DFT results

intermetallic Ru₂Ir₂Co₅Pt (space group #12) / vdW-DF-C09 / density of states within about 0.4 eV of the Fermi energy 1.408 states/eV per atom / spin polarization around the Fermi energy -10.08 % / maximum local spin moment 1.436 μ_B